Simulation summary

Calculations on MoBaOF4 (Pbcm) with r2SCAN+U yield a bulk elastic modulus of 50 GPa.
Calculations on K2CN4O5 (P2_1/c) with r2SCAN yield a carbon electric field gradient (V_zz) of 2.92 ×10²¹ V/m² and a η_Q(C) of 0.10.
Calculations on SrCaMn2O6 (Cmmm) with HSE06 yield a calculated minimum vertical gap between the valence and conduction bands of 2.04 eV.
With r2SCAN+rVV10, we obtain for Bi2Sc3Te (Fddd) a (ρλ)_max (worst transport axis) of 27.4 ×10⁻¹⁶ Ω m².
Calculations on C13H9N3O6S2 (P-1) with r2SCAN+rVV10 yield a first-neighbor distance r(C–H) of 1.08 angstrom, a first-neighbor distance r(O–N) of 1.22 angstrom, a C–C nearest-neighbor distance of 1.37 angstrom and a first-neighbor distance r(C–S) of 1.72 angstrom.
With r2SCAN, we obtain for Co3Si (Pnma) a N(E_F) of 0.60 per eV per atom.
Calculations on InSb2Se (Cm) with r2SCAN+rVV10 yield an enthalpy of formation of -0.23 eV/atom.
Calculations on AuNaS (Ccce) with r2SCAN + SOC yield a spin splitting ΔE_VB of 0.00 meV, a spin-splitting coefficient α_VB of 0.00 eV Å, a spin-orbit-induced spin splitting in the conduction band of 0.00 meV and a conduction-band spin-splitting constant α of 0.00 eV Å.